Simulation summary

At the r2SCAN+rVV10 level, a short-circuited RuAl(110)/Hf0.5Zr0.5O2(001)/RuAl(110) capacitor with a ferroelectric Pca2_1 film (8 cation planes thick, ordered alloy, CsCl-type RuAl strained to fit the film, abrupt single-domain model, polarization counted from cubic fluorite, with 1/2 O removed for each outermost cation at its top interface, polarized away from the top interface, at the interface that the polarization points toward) (remark: not checked against measurements; the film reconstructed here) shows a surface density of contacts between the film's Zr and the electrode's Ru of 7.6 per nm², a shortest contact distance between film Zr and electrode Ru atoms of 2.50 Å, an interatomic distance averaged over Zr(film)···Ru(electrode) contacts of 3.06 Å, a surface density of contacts between the film's Hf and the electrode's Ru of 6.3 per nm², a shortest contact distance between film Hf and electrode Ru atoms of 2.59 Å and an interatomic distance averaged over Hf(film)···Ru(electrode) contacts of 2.97 Å.